AuP8Pd3 in R-3, neutral B interstitial (B_i), 24 atoms per supercell by DFT (PBEsol) → electronic density of states near the Fermi level (within about 0.4 eV) 0.345 states/eV per atom
AlFeMnNb in F-43m, Ta dopant on a Nb site (Ta_Nb), 1 out of 8 by DFT (PBEsol) → electronic density of states near the Fermi level (within about 0.4 eV) 0.926 states/eV per atom, electron spin polarization in an energy window around E_F -53.26 %, total spin moment m_s of the cell 7.699 Bohr magnetons, largest atomic spin magnetic moment 0.719 Bohr magnetons
In2BiO5 in C2/c by PBEsol+D3(BJ) (remark: doubtful: the cell's symmetry or starting geometry may have kept it from a lower structure) → electronic density of states near the Fermi level (within about 0.4 eV) 0.261 states/eV per atom
Mg14SbSi in P-6m2, neutral O interstitial (O_i), 32 atoms per supercell by r2SCAN meta-GGA → electronic density of states near the Fermi level (within about 0.4 eV) 0.319 states/eV per atom
Al9Ru2Y3 in Immm by BEEF-vdW → electronic density of states near the Fermi level (within about 0.4 eV) 0.418 states/eV per atom
As3MoPTa3 in Cm by r2SCAN+SOC → electronic density of states near the Fermi level (within about 0.4 eV) 0.357 states/eV per atom
AuCrPd2 in P4/mmm, neutral vacant Cr site (Va_Cr), 32 atoms per supercell by r2SCAN meta-GGA → electronic density of states near the Fermi level (within about 0.4 eV) 0.887 states/eV per atom, electron spin polarization in an energy window around E_F 48.97 %, total spin moment m_s of the cell 25.43 Bohr magnetons, largest atomic spin magnetic moment 3.682 Bohr magnetons
RhZn2Ga in P4/mmm by HSE06 hybrid DFT → electronic density of states near the Fermi level (within about 0.4 eV) 0.310 states/eV per atom
A15 PdV3, Ru dopant on a vanadium site (Ru_V), 1 out of 24 by r2SCAN+rVV10 → electronic density of states near the Fermi level (within about 0.4 eV) 1.223 states/eV per atom
Bi2Te3-type In2Te3 in R-3m, Al dopant on an In site (Al_In), 1 out of 14 by HSE06+D3(BJ) → electronic density of states near the Fermi level (within about 0.4 eV) 0.192 states/eV per atom
6R-Se2Ta, Hf dopant on a Ta site (Hf_Ta) (site 2 of 2), with 5.56% hafnium by r2SCAN+rVV10 (remark: doubtful: the cells may differ in a second way, such as a distortion that only some of them made, so their differences needn't come from the stated change) → electronic density of states near the Fermi level (within about 0.4 eV) 0.475 states/eV per atom
HfLaN3Nb in P2_1/m by vdW-DF-cx → electronic density of states near the Fermi level (within about 0.4 eV) 0.332 states/eV per atom